Simulation summary

crystal, space group, system, method, computed smallest direct gap [eV]
monoclinic AgAlMo2O8, P2, "(001)-plane biaxial strain: -4.5%, cell clamped out of plane", PBE, 0.841
rhombohedral Al4P3As, R3m, -, PBE, 2.254